Calculated properties

With GFN1-xTB (tight binding), we obtain for Ti2Se3 (R-3c) a lowest Γ-point phonon frequency excluding acoustic modes (imaginary reported as negative) of 93.23 cm⁻¹.
Calculations on cubic ordered MgTe0.25S0.75 (P-43m) with vdW-DF3-opt2 yield a m_e* of 0.29 m₀.
Calculations on trigonal intermetallic Ti2AgAl3 (P3m1) with DFT-r2SCAN yield an electronic density of states near the Fermi level (within about 0.2 eV) of 0.650 states/eV per atom, an orientationally averaged unscreened plasma frequency of 3.999 eV, a basal-plane Drude plasma energy ħω_p of 4.438 eV, a Drude plasma energy ħω_p along the c axis of 2.932 eV, a direction-averaged resistivity scaling figure of merit (ρ_0λ) of 12.97 10⁻¹⁶ Ω m² and a bulk resistivity × MFP, basal plane of 11.11 10⁻¹⁶ Ω m².
With SCAN, we obtain for trigonal intermetallic Sc2HfPt2 (P-3m1) an enthalpy of formation of -1.2 eV atom⁻¹.
With DFT-r2SCAN, we obtain for orthorhombic InAl2B2N5 (Imm2) a lowest Γ-point phonon frequency excluding acoustic modes (imaginary reported as negative) of 134.2 cm⁻¹.
Calculations on trigonal ordered Sn1.5Si1.5Pb (P3m1) with DFT-PBEsol yield a bulk modulus of 48 GPa.
With SevenNet-0 (machine-learned potential), we obtain for tetragonal TaVSi2P2 (P4mm) a max. Γ phonon freq. (computed cell) of 451.7 cm⁻¹.
With PET-OMat-S (machine-learned potential), we obtain for hexagonal intermetallic CaRh3Sn2 (P6mm) a lowest Γ-point phonon frequency excluding acoustic modes (imaginary reported as negative) of 61.55 cm⁻¹.
Calculations on tetragonal Sc4Zr2ZnGaC2 (I4/mmm) with r2SCAN+SOC (remark: doubtful: the cell and its end members may not have kept one structure) yield a mixing enthalpy with respect to P4/mmm Sc2ZrGaC and P4/mmm Sc2ZrZnC of -13.83 meV atom⁻¹.
With DFT-PBEsol, we obtain for tetragonal magnesium zirconium germanide (MgZr2Ge) (P4/mmm) an enthalpy of formation of -0.3 eV atom⁻¹.
Calculations on rhombohedral ordered GaP0.875As0.125 (R3m) (using the Al8P7As cell parameters) with DFT-r2SCAN yield a mean distance to the closest neighbouring atom of 2.375 Å and an average distance from the Ga site to its 4 nearest neighbors of 2.383 Å.
With PET-OMAD-S (machine-learned potential), we obtain for Sc3Ru2Tl (P4/mmm) an average volume per atom of 18 Å^3/atom.